GeSiO4 (P21/c), (010) surface, 8.6 Å film by DFT (PBEsol) -> calculated lowest direct bandgap 2.964 eV
scandium aluminum nitride (ScAlN2) (No. 187), (11-20) slab, 7.0 Å film by HSE06 hybrid DFT -> calculated lowest direct bandgap 2.071 eV